{"formula": "AgAlTe2", "sg": "Pmn21, no. 31", "xc": "r²SCAN and r²SCAN+rVV10", "static k value": 10.9}
{"formula": "AgCuS", "sg": "Pnma, no. 62", "case": "n-type carriers", "xc": "r²SCAN+SOC", "remark": "The undoped crystal's own electrons and holes change the coefficient by 10 μV/K or more up to 10¹⁸ per cm³ at 600 K and up to 10¹⁹ at 900 K, and the second set's often at heavier doping and lower temperature too. Those values hang on the gap, and on giving electrons and holes the same relaxation time. r2SCAN usually makes a gap too narrow. HSE06 gives these bands a gap of 1.23 eV", "thermopower at 600 K for a doping level of 1e+18 cm⁻³ [μV/K]": -613, "thermopower at 600 K for a doping level of 1e+19 cm⁻³ [μV/K]": -489, "thermopower at 600 K for a doping level of 1e+20 cm⁻³ [μV/K]": -298, "thermopower at 600 K for a doping level of 1e+21 cm⁻³ [μV/K]": -125}
{"formula": "Ag2In2Se3S", "sg": "C2, no. 5", "case": "hole-type charge carriers", "xc": "r²SCAN+SOC", "remark": "The undoped crystal's own electrons and holes change the coefficient by 10 μV/K or more up to 10¹⁸ per cm³ at 600 K and up to 10¹⁹ at 900 K, and the second set's often at heavier doping and lower temperature too. Those values, of which some even have their sign reversed, hang on the gap, and on giving electrons and holes the same relaxation time. r2SCAN usually makes a gap too narrow. HSE06 gives these bands a gap of 1.15 eV", "maximum PF/τ at 300 K with a Seebeck coefficient of at least 100 μV/K in magnitude [×10¹⁰ W/(m K² s)]": 6.8}
{"formula": "Lu2GeO5", "sg": "P21/c, no. 14", "case": "at T = 600 K", "xc": "r²SCAN", "κ_lat [W/m·K]": 1.8, "monoisotopic lattice thermal conductivity [W/m·K]": 1.8, "κL at 100 nm grain size [W/m·K]": 1.5, "thermal diffusivity due to phonons [mm²/s]": 0.61, "CV per unit volume [MJ/(m³ K)]": 2.99, "specific-heat-weighted anharmonic phonon linewidth in percent of frequency": 5.2}